We ran the study of doping limits (r2SCAN, against HSE06's band edges) on chalcopyrite ZnSnP2 (space group I-42d) and found that its E<sub>C</sub> − E<sub>F</sub> at the n-type doping limit is 0.19 eV and its p-type pinning energy relative to the VBM is 0.00 eV.
When CuSbS (space group #62) is calculated with the study of doping limits (r2SCAN+rVV10, against HSE06's band edges), the E<sub>C</sub> − E<sub>F</sub> at the n-type doping limit is -0.07 eV, the p-type pinning energy relative to the VBM is -0.88 eV and the lower of the two doping limits, each measured into the gap from its band edge is -0.88 eV.
We ran the study of doping limits (r2SCAN, against HSE06's band edges) on ordered Hg<sub>0.5</sub>Zn<sub>0.5</sub>S (space group #122) and found that its E<sub>C</sub> − E<sub>F</sub> at the n-type doping limit is -0.27 eV and its p-type pinning energy relative to the VBM is 0.05 eV.
We ran the study of doping limits (r2SCAN, against HSE06's band edges) on the potassium magnesium telluride K<sub>2</sub>MgTe<sub>2</sub> (space group #72) and found that its E<sub>C</sub> − E<sub>F</sub> at the n-type doping limit is 0.226 eV and its p-type pinning energy relative to the VBM is 0.16 eV.
When the sodium strontium phosphide NaSrP (space group #189) is calculated with the study of doping limits (r2SCAN, against HSE06's band edges), the E<sub>C</sub> − E<sub>F</sub> at the n-type doping limit is -0.07 eV, the p-type pinning energy relative to the VBM is -0.21 eV and the lower of the two doping limits, each measured into the gap from its band edge is -0.21 eV.
We ran the study of doping limits (r2SCAN, against HSE06's band edges) on Ag<sub>2</sub>HgGeTe<sub>2</sub>S<sub>2</sub> (space group #5) and found that its E<sub>C</sub> − E<sub>F</sub> at the n-type doping limit is 0.058 eV and its p-type pinning energy relative to the VBM is 0.11 eV.
When LaP5 (space group P21/m) is calculated with the study of doping limits (r2SCAN, against HSE06's band edges), the E<sub>C</sub> − E<sub>F</sub> at the n-type doping limit is -0.67 eV and the p-type pinning energy relative to the VBM is -0.76 eV.
When ordered LiIn<sub>0.5</sub>Al<sub>0.5</sub>Te<sub>2</sub> (space group #82) is calculated with the study of doping limits (r2SCAN, against HSE06's band edges), the E<sub>C</sub> − E<sub>F</sub> at the n-type doping limit is 0.54 eV and the p-type pinning energy relative to the VBM is 0.42 eV.
We ran the study of doping limits (r2SCAN, against HSE06's band edges) on the silver magnesium aluminum sulfide AgMg<sub>2</sub>AlS<sub>4</sub> (space group #121) and found that its E<sub>C</sub> − E<sub>F</sub> at the n-type doping limit is 1.12 eV and its p-type pinning energy relative to the VBM is 0.74 eV.
We ran the study of doping limits (r2SCAN+rVV10, against HSE06's band edges) on δ-RbPbI<sub>3</sub> and found that its E<sub>C</sub> − E<sub>F</sub> at the n-type doping limit is 0.70 eV and its p-type pinning energy relative to the VBM is -0.04 eV.
We ran the study of doping limits (r2SCAN+rVV10, against HSE06's band edges) on the cesium gold tin selenide CsAuSnSe<sub>3</sub> (space group #12) and found that its E<sub>C</sub> − E<sub>F</sub> at the n-type doping limit is 0.211 eV.
We ran the study of doping limits (r2SCAN, against HSE06's band edges) on ordered PbZr<sub>0.8</sub>Ti<sub>0.2</sub>O<sub>3</sub> (space group #8) and found that its E<sub>C</sub> − E<sub>F</sub> at the n-type doping limit is 1.29 eV.